Calculated properties

* MgV2HfO6 [No. 146], neutral O vacancy (site 1 of 2), 40-atom cell: GGA-PBEsol net spin magnetization integrated over the cell 16 Bohr magnetons, largest local spin magnetic moment μ_spin 1.629 Bohr magnetons
* NbW4Mo [No. 38]: r²SCAN length of lattice vector a 4.515 Å, lattice parameter b 3.181 Å, lattice constant c 13.49 Å